r²SCAN predicts that Ca<sub>2</sub>HfSnO<sub>6</sub> (space group C2/m, no. 12) has a Ca-site bond length averaged over the 5 nearest neighbours of 2.410 Å.